At the r2SCAN+rVV10 level, the exposed (100) plane of monoclinic ZrO2 (P21/c) (bare, lowest termination found) (remark: not checked against measurements) shows a surface energy of 1.95 J/m². At the r2SCAN+rVV10 level, the (011) surface of non-polar orthorhombic (Pbcn) HfO2 (with water at a chemical potential of -1.5 eV from a free molecule's energy at 0 K, lowest termination found) (remark: not checked against measurements) shows a surface energy of 2.07 J/m² and a water coverage of 0 H2O per nm².